DFT results

Q: What does PBEsol give for a freestanding sheet of ordered HfS0.5Se1.5?
A: The ionization energy is 5.58 eV.

Q: What does r²SCAN give for Ba2SiSe2S3 (Cm, monoclinic) (remark: doubtful)?
A: The effective mass of electrons is 0.59 m0.

Q: What does PBEsol give for Nb12Se3S (Fm-3)?
A: The cell volume per atom is 16.2 A^3/atom.

Q: What does LDA give for Fe5Pt4Ni7 (Pmmm, orthorhombic) (remark: doubtful: it includes the strain energy of another functional's geometry)?
A: The formation energy is -0.10 eV atom⁻¹.

Task: estimate the PBEsol result for a (110) slab of PdAl4Si (I4_1/amd, tetragonal) (6.3 Å thick).
Answer: work function Φ 4.52 eV

Task: estimate the optB88-vdW result for a (0001) slab of Hf3ZrIn3 (P6_3/m, hexagonal) (12.5 Å thick).
Answer: density of states within about 0.2 eV of the Fermi energy 0.951 states/eV per atom

Q: What does HISS give for a (100) slab of W8Cr (I4/mmm, tetragonal) (9.4 Å thick)?
A: The work function Φ is 4.24 eV.

Q: What does PBEsol give for the neutral Bi vacancy in Sr2HgPBi (P2_1/m, monoclinic) (vs. pure elements, 30 atoms/cell) (remark: doubtful: it relaxed to a cell whose proportions differ from the given one's by over 8%)?
A: The defect formation enthalpy ΔHf is 1.57 eV.

Q: What does HSE06 give for a (100) slab of EuCuGa3 (I4mm, tetragonal) (4.2 Å thick) (remark: not the ground state; doubtful: it includes the strain energy of another functional's geometry)?
A: The surface energy γ is 1.00 J/m².

Task: estimate the HISS result for Li substituting for Zr in rocksalt zirconium nitride (Fm-3m, cubic) (with 6.25% lithium).
Answer: density of states within about 0.4 eV of the Fermi energy 0.254 states/eV per atom

Q: What does PBEsol give for Rh2Ni3 (R-3m)?
A: The C13 is 130.4 GPa, the C33 is 421.4 GPa, the C44 is 104.8 GPa, the largest atomic spin magnetic moment is 0.774 μ_B, the Hill-averaged Poisson ratio is 0.283 and the longitudinal wave velocity of the polycrystalline aggregate is 6.147 km s⁻¹.

Task: estimate the vdW-DF-C09 result for a (100) slab of ordered Cs0.5Rb0.5SbS2 (C2, monoclinic) (11.8 Å thick).
Answer: CBM depth below vacuum 2.61 eV

Q: What does GFN1-xTB (tight binding) give for B2NP (P-4m2, tetragonal)?
A: The theoretical largest energy gap near the Fermi level is 2.513 eV and the theoretical electronic gap between occupied and empty levels is 2.513 eV.

Task: estimate the LDA result for Se substituting for Cl (site 2 of 4) in ordered Ga0.5Al0.5Cl2 (P2_1/c, monoclinic) (1/16 substitution) (remark: doubtful: it includes the strain energy of another functional's geometry).
Answer: ΔE_sub 2.64 eV

Q: What does PBEsol+DMFT give for CaNi4Sb2 (P4_2/mnm, tetragonal)?
A: The maximum dynamically screened moment of a d shell in the paramagnetic state is 0.138 μ_B, the maximum short-time (τ = 0) d-shell moment is 0.982 μ_B and the quasiparticle mass enhancement 1/Z is 1.544.

Q: What does LDA give for a neutral O vacancy (site 3 of 3) in KCrC4H4O10 (C2/m) (40-atom cell)?
A: The net magnetic moment of the simulation cell (spin only) is 6 μ_B and the largest atomic spin magnetic moment is 3.024 μ_B.

Q: What does LDA give for Au substituting for Ti in L12 TiPt3 (Pm-3m) (1 in 8) (remark: doubtful: it includes the strain energy of another functional's geometry)?
A: The ΔE_sub is 2.71 eV.

Q: What does MN15 give for hexagonal tungsten disilicide?
A: The theoretical electronic band gap is 1.81 eV.
When WSi2 (hexagonal, P6222) is measured, the band gap is 0.4 eV (film, from temperature dependence of resistivity, resistivity versus temperature).

Task: estimate the r²SCAN result for Sb substituting for Mn in L10 manganese aluminum (1/16 substitution).
Answer: length of lattice vector a 2.723 Å, cell parameter along the c axis 3.766 Å, average distance from the dopant site to its 12 nearest neighbors 2.784 Å and change in average atomic volume 4.160 %

Q: What does HSE06 give for the (100) surface of HfAu4Ga (Cmmm) (7.3 Å film)?
A: The work function Φ is 4.79 eV.

Q: What does HSE06 give for SrCuAs (P6_3/mmc, hexagonal)?
A: The theoretical minimum vertical band gap is 0.891 eV.

Q: What does r²SCAN give for the neutral In vacancy (9-fold site) in RhIn5 (I4/mcm, tetragonal) (In-rich case, periodic cell with 24 atoms) (remark: doubtful)?
A: The defect formation enthalpy ΔHf is 0.33 eV.

Q: What does PBEsol give for a (110) slab of CaYIr (F-43m, cubic) (7.1 Å thick)?
A: The ionization energy is 3.21 eV.

Task: estimate the LDA result for the neutral Te vacancy (site 1 of 4) in SnGe5Te6 (Pm, monoclinic) (vs. pure elements, 24 atoms/cell) (remark: doubtful: it includes the strain energy of another functional's geometry).
Answer: defect formation enthalpy ΔHf 2.20 eV